indium gallium oxide (amorphous, 1 In per 5 Ga), Ga atom (bonded to 5 O; to 4 O without the defect; 3.81 Å from the defect) at an O vacancy with one H 2.9 Å away (charge -1; as H on metal; the missing O was bonded to 4 Ga; the metals nearest to the vacant site are Ga at 1.4 Å, Ga at 1.5 Å, Ga at 2.4 Å, Ga at 3.5 Å and Ga at 3.8 Å) | LAK on r2SCAN geometries (remark: such values missed their lab check; a learned potential made the glass; metals trap two of the electrons, and in HSE06 such forms are almost never as stable as charge +1) | quadrupole coupling C_Q of ⁷¹Ga: 18.5 MHz
gallium zinc oxide (amorphous, 5 Ga per 1 Zn), Ga atom (bonded to 4 O at 1.83 to 1.86 Å), defect-free, melt-quenched sample 8 | HSE06 on r2SCAN geometries (remark: such values missed their lab check; a learned potential made the glass) | quadrupole coupling C_Q of ⁷¹Ga: 10.4 MHz
amorphous indium gallium zinc oxide with an atomic ratio of In:Ga:Zn = 1:4:1, Ga atom (neighbours O at 1.80, 1.83 and 1.93 Å; H at 1.62 Å; nearest metal Ga at 3.08 Å; 1.62 Å from the defect) at an O vacancy holding one H (charge +1; as H on metal; the missing O was bonded to 1 In, 2 Ga and 1 Zn; nearest metals Ga at 1.8 Å, Zn at 2.1 Å, Ga at 2.3 Å, In at 2.4 Å and Ga at 3.5 Å) | LAK on r2SCAN geometries (remark: such values missed their lab check; a learned potential made the glass) | quadrupole coupling C_Q of ⁷¹Ga: 18.3 MHz | field-gradient asymmetry η: 0.72
indium gallium oxide (amorphous, 1 In per 2 Ga), Ga atom (bonded to 6 O; 2.52 Å from the defect) at interstitial H (charge +1; as a hydroxyl; nearest metals Ga at 2.4 Å, Ga at 2.5 Å, In at 3.0 Å, Ga at 3.2 Å and Ga at 3.3 Å) | LAK on r2SCAN geometries (remark: such values missed their lab check; a learned potential made the glass; includes a lasting rearrangement of the glass) | quadrupole coupling C_Q of ⁷¹Ga: 12.4 MHz
Ga2O3 with an amorphous structure, Ga atom (bonded to 5 O; 3.59 Å from the defect) at an O vacancy (charge 0; the missing O was bonded to 2 Ga; nearest metals Ga at 1.4 Å, Ga at 1.6 Å, Ga at 2.7 Å, Ga at 3.6 Å and Ga at 3.6 Å) | HSE06 on r2SCAN geometries (remark: such values missed their lab check; a learned potential made the glass; the sign means little, as η is near 1) | quadrupole coupling C_Q of ⁷¹Ga: -16.5 MHz